Computed values

| crystal | space group | system | functional | remark | theoretical band-gap energy [eV] | experimental value |
|---|---|---|---|---|---|---|
| Hf2Ti3O10 | R-3m | at 15 GPa | DFT-PBE | - | 1.6 | - |
| ordered ZnS0.8Se0.2 | Cm | - | DFT-PBEsol | - | 1.8 | - |
| HfTi3O8 | C2/m | - | HSE03 | - | 3.2 | - |
| magnesium metasilicate | C2/m | +4.5% isotropic strain within the (001) plane | HSE06@PBE | - | 5.8 | unstrained MgSiO3 (enstatite, Pbca): band gap 8.8 eV (300 K, normal-incidence specular reflectance) |
| Ge8SSe3Te4 | Pm | - | HSE06@PBE | - | 0.7 | - |
| GaBPSb | R3m | - | DFT-PBE | - | 0.0 | - |
| TaTiGe2Si2 | F222 | - | DFT-PBE | - | 0.0 | - |
| Ga-Li compound Ga3Li | Pm-3m | fixed Ga3Ge cell | DFT-PBE | - | 0.0 | - |
| Zn3HgSTe3 | P3m1 | - | DFT-PBEsol | - | 0.0 | - |
| strontium iodide | Fm-3m | -1.5% isotropic strain within the (001) plane | DFT-r2SCAN | - | 3.5 | - |
| carbon dioxide | P6_222 | - | DFT-PBE | - | 5.9 | - |
| Cs2Ge2Br3I3 | Pmmm | on the lattice of Cs2Sn2Br3I3 | DFT-PBE | - | 1.0 | - |
| ScNiBi | F-43m | on the lattice of ScNiSb | DFT-PBE | - | 0.2 | - |
| In2GaAlSe6 (indium gallium aluminum selenide) | R3 | uniaxial strain ∥ [0001]: +2.25% | DFT-PBEsol | - | 0.0 | - |
| ordered Sn0.25Si0.75C | P-43m | uniaxial strain ∥ [111]: -1% | PBE0@PBE | doubtful: the k-points may have missed a band edge, or a crossing of bands | 3.1 | - |
| Ga3P2As | Cm | Imm2 atomic arrangement | DFT-PBEsol | - | 1.3 | - |